Calculated properties

Compound  Space group  Case  Method  Remark  Result
Pb3SnSeTe3  P4/mmm, tetragonal  (001) in-plane biaxial strain of +3%  DFT-PBEsol  -  atomic volume 34 Å³ per atom
silver titanium telluride (Ag4TiTe4)  I-42m, tetragonal  -  PBE0+SOC  -  calculated energy gap 2.0 eV
TaZr3C2N2  P-6m2, hexagonal  -  DFT-PBEsol  -  resistivity ρ at 300 K 35 μΩ·cm
tin zinc selenide (SnZnSe2)  P6_3mc, hexagonal  -  DFT-r2SCAN  doubtful: it includes the strain energy of another functional's geometry  heat of formation -0.5 eV atom⁻¹
W2SO5  P4mm, tetragonal  -  DFT-PBEsol  doubtful  average electron effective mass 0.27 m_e
intermetallic MnFe5  F-43m, cubic  pressure: 5 GPa  HISS  -  maximum spin magnetic moment on a single atom 4.120 μ_B
ordered Ge0.5Si0.5O2  Cmmm, orthorhombic  pressure: 8 GPa  rigid-ion Morse (force field)  -  atomic volume 9 Å³ per atom
Ta3NbCo2  Fmm2  -  PET-OMat-S (machine-learned potential)  -  wavenumber of the lowest-lying optical phonon at the Brillouin zone centre (negative if imaginary) 100.8 cm-1
calcium magnesium sulfide (CaMg2S3)  P-3m1, trigonal  -  AK13  -  mean clamped-ion dielectric constant 4.276; zero-frequency electronic refractive index (directional average) 2.068; refractive index difference ne − no 0.010
intermetallic Eu2Ag2Al  Immm, orthorhombic  -  BEEF-vdW  -  magnetic moment per atom 2.9 μB/atom
magnesium tin selenide (Mg3SnSe4)  I-42m, tetragonal  -  DFT-r2SCAN  -  wavenumber of the lowest-lying optical phonon at the Brillouin zone centre (negative if imaginary) 49.55 cm-1; mean clamped-ion dielectric constant 5.596; zero-frequency electronic refractive index (directional average) 2.366; refractive index difference ne − no -0.085
MgCd3Te3Se  Pm  -  MS1  -  heat of formation -0.6 eV atom⁻¹